formula & space group & case & theory & remark & E$_{vac}$ − E$_{CBM}$ [eV] & experimental value \\
\hline
chalcopyrite NaPN$_2$(110) slab & I$\bar{4}$2d, tetragonal & 7.0 Å slab & PBEsol & - & 2.3 & - \\
low quartz (SiO$_2$) & - & (0001) facet, 5.5 Å slab & BLYP & - & 4.8 & SiO2 (phase not stated): electron affinity = 0.9 eV \\
GeBi$_2$Te$_4$ & R3m, rhombohedral & atomically thin sheet, 2 layers thick & r²SCAN+rVV10 & doubtful & 4.2 & - \\
perovskite BaZrS$_3$(001) slab & Pnma, orthorhombic & 10.5 Å slab & PBEsol & doubtful: a label or description may not fit the structure that was computed & 4.8 & - \\
SrCaZn$_4$P$_4$(010) slab & C2/m, monoclinic & 4.0 Å slab & PBEsol & - & 2.8 & - \\
Cd$_4$S$_2$SeTe(010) slab & Cm, monoclinic & 6.4 Å slab & PBEsol & - & 4.0 & - \\
Sc2SnO5 & - & (001) film, about 10 Å thick (on the ordered crystal's own axes), with Se for the outermost O & rSCAN & - & 5.5 & - \\
BiSb(11$\bar{2}$0) slab & R3m, rhombohedral & 8.9 Å slab & PBE & - & 4.1 & - \\